Calculated properties

bcc Mo(110) / D022 Al3Nb(112) junction, bottom-up, matched 12:3 in-plane cells, ≤ 0.7% lattice strain, aligned close-packed directions / r2SCAN + Landauer transport (remark: this method missed its lab check on sharp joins of pure metals; an idealized interface; sensitive to the cell, as the crystal has few channels) / specific resistance: 9.27 fΩ m² / mean electron reflection probability (incident from the lower Mo): 94.2 % / mean electron reflection probability (incident from the upper Al3Nb): 32.1 % / Landauer conductance per area: 0.06816 ×10¹⁵ S/m²